Calculated properties

Task: estimate the r2SCAN with half a core hole result for a hydroxyl's O at interstitial H (charge +1) in amorphous In-Ga-Zn oxide (In:Ga:Zn = 1:2:1) (remark: such values missed their lab check; a learned potential made the glass; some sites include a lasting rearrangement of the glass).
Answer: 1σ spread in the O K-edge centroid shift across 32 sites 0.25 eV, O K-edge XAS centroid shift versus the same atom in the defect-free cell, averaged over 8 sites with 2 Ga neighbours 1.34 eV, shift of the intensity-weighted mean energy of the oxygen K-edge absorption from the same atom's defect-free value, averaged across the 5 sites where the absorber is bound to 1 Ga and 1 Zn 1.30 eV, shift of the intensity-weighted mean energy of the oxygen K-edge absorption from the same atom's defect-free value, averaged across the 3 sites where the absorber is bound to 2 In and 1 Zn 1.28 eV, shift of the intensity-weighted mean energy of the oxygen K-edge absorption from the same atom's defect-free value, averaged across the 5 sites where the absorber is bound to 1 In and 1 Ga 1.67 eV and averaged shift in the mean absorption energy of the O K edge relative to the same atom without the defect, 3 sites bonded to 1 In, 1 Ga and 1 Zn 1.23 eV

Q: What does r2SCAN with a full core hole give for a hydroxyl's O at interstitial H (charge +1) in amorphous In-Zn oxide (In:Zn = 2:1) (remark: such values missed their lab check; a learned potential made the glass; some sites aren't minima in HSE06; some sites include a lasting rearrangement of the glass)?
A: The 1σ spread in the O K-edge centroid shift across 32 sites is 0.22 eV, the O K-edge XAS centroid shift versus the same atom in the defect-free cell, averaged over 5 sites with 2 In neighbours is 1.00 eV, the shift of the intensity-weighted mean energy of the oxygen K-edge absorption from the same atom's defect-free value, averaged across the 10 sites where the absorber is bound to 2 In and 1 Zn is 1.09 eV, the O K-edge XAS centroid shift versus the same atom in the defect-free cell, averaged over 10 sites with 3 In neighbours is 0.97 eV, the shift of the intensity-weighted mean energy of the oxygen K-edge absorption from the same atom's defect-free value, averaged across the 3 sites where the absorber is bound to 1 In and 1 Zn is 1.22 eV and the shift of the intensity-weighted mean energy of the oxygen K-edge absorption from the same atom's defect-free value, averaged across the 4 sites where the absorber is bound to 1 In and 2 Zn is 0.84 eV.

Task: estimate the LAK with a full core hole on r2SCAN geometries result for the O atom (of those within 4 Å) whose 1s level changes most at an O vacancy (charge 0) in amorphous indium gallium zinc oxide with an atomic ratio of In:Ga:Zn = 2:1:1 (remark: such values missed their lab check; a learned potential made the glass; some sites may ionize in a larger cell; some sites include a lasting rearrangement of the glass).
Answer: 1σ spread in the O K-edge centroid shift across 33 sites 0.20 eV, shift of the intensity-weighted mean energy of the oxygen K-edge absorption from the same atom's defect-free value, averaged across the 4 sites where the absorber is bound to 2 In and 1 Ga 0.11 eV, averaged shift in the mean absorption energy of the O K edge relative to the same atom without the defect, 6 sites bonded to 2 In, 1 Ga and 1 Zn -0.10 eV, O K-edge XAS centroid shift versus the same atom in the defect-free cell, averaged over 3 sites with 3 In neighbours 0.01 eV and shift of the intensity-weighted mean energy of the oxygen K-edge absorption from the same atom's defect-free value, averaged across the 3 sites where the absorber is bound to 3 In and 1 Zn -0.22 eV